Task: estimate the TASK on r2SCAN geometries result for R3m InGaZnO4 with 11.1% of the In atoms replaced by Ce (1.4×10²¹ cm⁻³) (crystal with Ga and Zn in separate layers, periodic array of neutral dopants, at the undoped r2SCAN lattice, no spin-orbit coupling) (remark: not checked against measurements; dopant states pin the Fermi level, so the carrier count is an estimate).
Answer: share of the conduction band edge on Ce 0.4 % and spin splitting of the conduction band edge (minority minus majority) 0.006 eV